Computed values

At the DFT (PBEsol) level, Pu2O3 (P-3m1) (+1.2% uniaxial strain along [11-20]) (remark: doubtful) shows a DOS within ~0.2 eV of EF of 1.917 states/eV per atom and a DOS spin polarization near EF of 100 %.
According to LAK, YSc2Pd3 (P4/mmm) has a DOS within ~0.2 eV of EF of 0.594 states/eV per atom.
According to WC, BaPbSnBiO6 (F-43m) has a DOS within ~0.2 eV of EF of 0.113 states/eV per atom.
According to rev-vdW-DF2+SOC, MnFeGe (Pmmn) (at 4 GPa) has a DOS within ~0.2 eV of EF of 0.616 states/eV per atom, a largest local magnetic moment (spin contribution) of 2.760 μ_B and a max. abs. orbital moment on a single atom of 0.062 μ_B.
At the DFT-LDA level, Ti2FeIr2PdZn2 (P-4m2) shows a DOS within ~0.2 eV of EF of 0.201 states/eV per atom.
At the DFT (PBEsol) level, NiAg2Sn3 (P3m1) shows a DOS within ~0.2 eV of EF of 0.535 states/eV per atom.
According to SOGGA, Ti6ZnGa (Pm-3) (+3% biaxial strain in the (001) plane) has a DOS within ~0.2 eV of EF of 0.924 states/eV per atom, a strain energy of 21.08 meV per atom and an average in-plane stress (σxx + σyy)/2 (tensile > 0) of 7.421 GPa.
According to HISS, Co2Pd2SbAs (P4mm) has a DOS within ~0.2 eV of EF of 0.127 states/eV per atom.